Computed values

intermetallic AgCu₈ (No. 148), (0001)-oriented surface, 18.8 Å thick layer by PET-OMAD-S (machine-learned potential) → γ_surf 1.7 J m-2
intermetallic HfAg₃ (No. 129), (100)-oriented surface, 9.6 Å thick layer by optB88-vdW (remark: doubtful: it includes the strain energy of another functional's geometry) → γ_surf 1.6 J m-2